Simulation summary

[r²SCAN] WC (P-6m2), point defect Ag_i (remark: not checked against measurements; it pushes an atom of C off its site): E_sol(Ag) vs. bulk Ag = 13.86 eV
[r2SCAN on r2SCAN+rVV10 geometries] densified SiO2 glass, one H2 molecule, min.-energy site, 1 cell, d(center–nearest atom) = 2.76 Å in pristine glass, min. contact d(H···O) = 2.47 Å (remark: not checked against measurements; the glass is a bond-switching model): insertion energy (from the gas phase, negative when bound) = 0.01 eV
[rev-vdW-DF2 on r2SCAN+rVV10 geometries] porous organosilicate glass (SiCOH) with a CH3:Si ratio of 2:3 (Si27C18O45H54 model), one Ne atom, min.-energy site, 1 cell, d(center–nearest atom) = 2.98 Å in pristine glass, min. contact d(Ne···H) = 2.98 Å (remark: not checked against measurements; the glass is a bond-switching model): insertion energy (from the gas phase, negative when bound) = -0.06 eV
[RPBE on r2SCAN geometries] TiB2 (P6/mmm), point defect W_Ti, element-rich limits at μi = μi(pure element) or where a vacancy formation energy reaches zero, other compounds neglected (remark: not checked against measurements; may not be converged with the cell's size): solution energy of W under Ti-rich conditions, relative to bulk W = 2.01 eV, solution energy of W under B-rich conditions, relative to bulk W = -1.10 eV
[r2SCAN on r2SCAN+rVV10 geometries] SiBCN (amorphous, 8 at% H, model formula Si28B24N54C8H10), one Kr atom, min.-energy site, 1 cell, d(center–nearest atom) = 3.1 Å in pristine glass, min. contact d(Kr···H) = 3.17 Å (remark: not checked against measurements; the glass is a bond-switching model; bonds of the glass change; counted from a lower form of the glass): insertion energy (from the gas phase, negative when bound) = 0.06 eV
[DD-PBE0 on r2SCAN geometries] an extra Cd atom in amorphous InGaZnO4, charge +2, Fermi level at mid-gap, mean over cells' lowest sites (remark: not checked against measurements; a learned potential made the glass; the glass settled further in some cells): E_sol vs. isolated Cd atom = -3.23 eV
[PBEsol on r2SCAN geometries] CoSi2 (Fm-3m), Sn on Si's site (remark: not checked against measurements): Sn impurity formation energy, referenced to bulk Sn and bulk Si = 1.79 eV
[PBEsol on r2SCAN geometries] an extra W atom in amorphous Zr41Si11N48, relaxed from the largest voids, mean over sites (remark: not checked against measurements; a learned potential made the glass): insertion energy relative to bulk W = 1.11 eV